3C-GaP, Cd on the Ga site neighboring H at an interstitial site, charge -1, spin 1/2, about C3v symmetry, nucleus: P with 3 Ga at 2.32 to 2.33 Å and 1 Cd at 2.50 Å, 5.6 Å from the atom with the most spin, mean of 3 alike
functional: HSE06 hybrid DFT
remark: this charge is never the stable one; the isotropic part lacks core polarization
eigenvalue of A(³¹P) closest to zero: 44.4 MHz
³¹P hyperfine parameter Ayy (principal value of intermediate magnitude): 45.2 MHz
largest-magnitude eigenvalue of A(³¹P): 57.1 MHz